Computed values

1. intermetallic TaNbCo6 (space group P4/mmm), Nb_Ta× center, 32-atom simulation cell, with respect to the elemental phases: PET-OMat-S (machine-learned potential) defect formation energy 0.37 eV
2. GeSb2Te4, Te_Sb× center (site 2 of 2) in a sheet, 28-atom simulation cell, with respect to the elemental phases: GGA-PBEsol (remark: doubtful: it includes the strain energy of another functional's geometry) defect formation energy 0.84 eV
3. indium aluminum phosphide (In6AlP7) (space group I-4m2), V_In× center (site 2 of 3), 28-atom simulation cell, with respect to the elemental phases: LDA defect formation energy 4.31 eV
4. Ti2NbWCo8 (space group Pmm2), neutral Ti vacancy (next to 12 Co, 2 Nb and 2 Ti), 24-atom cell, from the pure elements: MACE-MPA-0 (machine-learned potential) defect formation energy 3.09 eV
5. CHfNZr (space group P4/mmm), V_Zr× center, 32-atom simulation cell, with respect to the elemental phases: PET-MAD-S 1.6 (machine-learned potential) defect formation energy 4.62 eV
6. Si2GeSn (space group P3m1), neutral Si-on-Sn antisite, 36-atom cell, from the pure elements: MS2 (remark: doubtful: it includes the strain energy of another functional's geometry) defect formation energy -0.42 eV
7. YSi2TaO8 (space group I-4m2), neutral Si vacancy (site 2 of 2), 36-atom cell, from the pure elements: GGA-PBEsol defect formation energy 10.99 eV
8. GeO4Si (space group P21), F_i× center, 24-atom simulation cell, with respect to the elemental phases: SevenNet-0 (machine-learned potential) defect formation energy -0.01 eV
9. zinc oxide (ZnO) (space group F-43m), O_i× center, supercell of 32 atoms, under oxygen-rich conditions: MACE-MPA-0 (machine-learned potential) defect formation energy 1.78 eV
10. TiO2 (space group P3121), neutral H interstitial, 27-atom cell, O-rich: GGA-PBEsol (remark: doubtful: it includes the strain energy of another functional's geometry) defect formation energy 0.96 eV
11. intermetallic Co3NiFe4 (space group Im-3m), V_Ni× center, 32-atom simulation cell, with respect to the elemental phases: SevenNet-0 (machine-learned potential) defect formation energy 0.99 eV
12. WMoN2 (space group P63/mmc), neutral N vacancy, 32-atom cell, from the pure elements: GGA-PBE (remark: doubtful: it includes the strain energy of another functional's geometry) defect formation energy 1.73 eV
13. indium gallium antimonide (InGa3Sb4) (space group P-43m), In_i× center, 32-atom simulation cell, with respect to the elemental phases: r²SCAN (remark: doubtful) defect formation energy 2.01 eV
14. C5Ge5Si2 (space group Pm), V_C× center (site 5 of 5), 24-atom simulation cell, with respect to the elemental phases: PET-MAD-S 1.6 (machine-learned potential) defect formation energy 1.00 eV
15. anatase-type O2Zr, V_Zr× center, supercell of 30 atoms, under oxygen-rich conditions: revPBE (remark: doubtful: it includes the strain energy of another functional's geometry) defect formation energy 6.73 eV
16. tungsten oxide (WO3) (space group Pm-3m), W_i× center, supercell of 32 atoms, under oxygen-rich conditions: WC (remark: doubtful: it includes the strain energy of another functional's geometry) defect formation energy 12.55 eV
17. tantalum selenide (TaSe2) (space group P63/mmc), O_i× center, supercell of 24 atoms, under selenium-rich conditions: PBE+D3(BJ) defect formation energy -1.31 eV
18. chalcopyrite CuGaS2, Ga_i× center, 32-atom simulation cell, with respect to the elemental phases: LAK (remark: doubtful: it includes the strain energy of another functional's geometry) defect formation energy 4.96 eV
19. C (space group Fd-3m), neutral C interstitial, 32-atom cell, from the pure elements: PET-OMat-S+D3(BJ) (machine-learned potential) defect formation energy 10.00 eV
20. MoSe3TeW (space group P3m1), Se_W× center (next to 6 Se), 36-atom simulation cell, with respect to the elemental phases: PBE+D3(BJ) defect formation energy 4.24 eV
21. spinel CdGa2O4 (space group Fd-3m), neutral Ga-on-Cd antisite, 28-atom cell, from the pure elements: MACE-MPA-0 (machine-learned potential) defect formation energy -1.20 eV
22. aluminum indium phosphide (AlIn3P4) (space group P-43m), In_P× center, 32-atom simulation cell, with respect to the elemental phases: r²SCAN (remark: doubtful) defect formation energy 3.27 eV
23. Ge2N4Si (space group R3m), V_N× center (site 3 of 4), 28-atom simulation cell, with respect to the elemental phases: GGA-PBE defect formation energy 3.35 eV
24. InGaS3 (space group R3c), neutral S interstitial, 30-atom cell, from the pure elements: GGA-PBE defect formation energy 1.14 eV